First-principles data

hexagonal NiScLaP2 [#186] by r2SCAN → density 5.31 g/cm³, energy above competing phases 7 meV/atom, cohesive energy 5.37 eV/atom, states at Fermi level 0.03 per eV per atom
MnIn15Te8S16 [Cm] by PBEsol → density 4.48 g/cm³, energy above competing phases 65 meV/atom
tetragonal Ni3Zn4Mg24GeO32 [#139] by r2SCAN+U → density 4.39 g/cm³, energy above competing phases 67 meV/atom
Ta2Nb3Mo2 [R-3m] by r2SCAN → density 11.46 g/cm³, energy above competing phases 11 meV/atom, cohesive energy 6.74 eV/atom, states at Fermi level 0.94 per eV per atom
rhombohedral CoCO3 [#167] by r2SCAN → density 4.27 g/cm³, energy above competing phases -64 meV/atom, cohesive energy 5.56 eV/atom [measured: density 4.13 g/cm³ (given as relative density)]
cubic CdCu2Zr [#225] by r2SCAN → density 8.58 g/cm³, energy above competing phases 1 meV/atom, cohesive energy 3.81 eV/atom, states at Fermi level 0.33 per eV per atom
Pt3Ge4 [R-3m] by r2SCAN → density 11.77 g/cm³, energy above competing phases 54 meV/atom, cohesive energy 5.02 eV/atom, states at Fermi level 0.29 per eV per atom
monoclinic Al11Mg17Si [#8] by r2SCAN → density 2.16 g/cm³, energy above competing phases 28 meV/atom, cohesive energy 2.54 eV/atom, states at Fermi level 0.32 per eV per atom
hexagonal ordered Mg1.5Cd1.5Rh [#189] by r2SCAN → density 7.05 g/cm³, energy above competing phases 22 meV/atom, cohesive energy 2.70 eV/atom, states at Fermi level 0.39 per eV per atom
tetragonal IrSc2O6 [#136] by r2SCAN → density 5.98 g/cm³, energy above competing phases 47 meV/atom, cohesive energy 6.00 eV/atom
Sr2(O2)F2 [C2/m] by r2SCAN → density 4.12 g/cm³, energy above competing phases 73 meV/atom, cohesive energy 4.93 eV/atom
CaC2-type BaO2 by r2SCAN → density 5.65 g/cm³, energy above competing phases -188 meV/atom, cohesive energy 4.66 eV/atom [measured: density 5.43 g/cm³ (tetragonal)]
Y2VO5 [C2/c] by r2SCAN+U → density 4.57 g/cm³, energy above competing phases 68 meV/atom
Pr7ScNb8O32 [C2] by r2SCAN → density 5.94 g/cm³, energy above competing phases 18 meV/atom
rhombohedral InAsTe3 [#160] by r2SCAN+rVV10 → density 5.84 g/cm³, energy above competing phases 62 meV/atom, cohesive energy 2.80 eV/atom
hexagonal TiS [#187] by r2SCAN → density 4.47 g/cm³, energy above competing phases -124 meV/atom, cohesive energy 5.47 eV/atom, states at Fermi level 0.15 per eV per atom [measured: TiS (P63/mmc): density 4.46 g/cm³]
trigonal Zr3Sc2N4 [#164] by r2SCAN → density 5.89 g/cm³, energy above competing phases 36 meV/atom, cohesive energy 6.77 eV/atom, states at Fermi level 0.22 per eV per atom
orthorhombic GaBaF5 [#19] by r2SCAN → density 5.14 g/cm³, cohesive energy 4.85 eV/atom
hexagonal BiPt2Sb [#187] by r2SCAN → density 13.61 g/cm³, energy above competing phases 22 meV/atom, cohesive energy 4.39 eV/atom, states at Fermi level 0.46 per eV per atom
monoclinic Ti9GeO20 [#12] by r2SCAN → density 4.42 g/cm³, energy above competing phases 20 meV/atom, cohesive energy 6.58 eV/atom
orthorhombic Ti2HfN [#20] by r2SCAN → density 8.00 g/cm³, energy above competing phases 45 meV/atom, cohesive energy 6.20 eV/atom, states at Fermi level 0.45 per eV per atom
SnSb2Te4 [R-3m] by r2SCAN+rVV10 → density 6.37 g/cm³, energy above competing phases 1 meV/atom, cohesive energy 2.90 eV/atom [measured: density 6.493 g/cm³ (trigonal, calculated from lattice parameters)]
orthorhombic Sn7Ag24Rh [#44] by r2SCAN → density 9.89 g/cm³, energy above competing phases 83 meV/atom, cohesive energy 2.99 eV/atom, states at Fermi level 0.31 per eV per atom
HgAsP [R3m] by r2SCAN+rVV10 → density 6.85 g/cm³, energy above competing phases 63 meV/atom, cohesive energy 2.39 eV/atom